We ran r²SCAN on a (110)-oriented film of AuBi (with a thickness of about 10 Å) and found that its WF is 4.6 eV.
When a S₃SeSnW(110) slab (space group Imm2, orthorhombic) (film thickness 15.3 Å) is calculated with r²SCAN, the WF is 5.6 eV.
When the (100) surface of CrRu2 (space group C2/m) (18.5 Å film) is calculated with GGA-PBEsol, the WF is 4.6 eV.
When a BCuIr(010) slab (space group Fdd2, orthorhombic) (film thickness 9.9 Å) is calculated with LDA, the WF is 5.4 eV.
We ran GGA-PBEsol on a BCu₂Se₃(100) slab (space group Cmc2₁, orthorhombic) (film thickness 16.4 Å) and found that its WF is 5.3 eV.
We ran GGA-PBEsol on a Co₂SnZr₂(110) slab (space group Cmmm, orthorhombic) (film thickness 11.2 Å) and found that its WF is 3.7 eV.
When an OSc₂Zr(112̄0) slab (space group P6₃/mmc, hexagonal) (film thickness 7.9 Å) is calculated with HSE, the WF is 3.3 eV.
When an AgAlY(112̄0) slab (space group P6̄m2, hexagonal) (film thickness 6.9 Å) is calculated with r2SCAN+D3(BJ)-ATM (remark: doubtful: the cells may differ in a second way, such as a distortion that only some of them made, so their differences needn't come from the stated change), the WF is 3.8 eV.
We ran HSE12s on the (10-10) surface of Hf2Zr7 (space group P-62m) (14.9 Å film) and found that its WF is 4.3 eV.
We ran r2SCAN+rVV10 on a CoNi₂Te₂(010) slab (space group Ibam, orthorhombic) (film thickness 10.4 Å) and found that its WF is 4.4 eV.
When a (010)-oriented film of Au₄PdSc (thickness t ≈ 9 Å (ordered-cell indices), Zn substitution at the outermost Au sites) is calculated with r²SCAN, the WF is 4.3 eV.
We ran WC on an As₂Co₂La(101) slab (space group I4/mmm, tetragonal) (film thickness 3.7 Å) and found that its WF is 4.5 eV.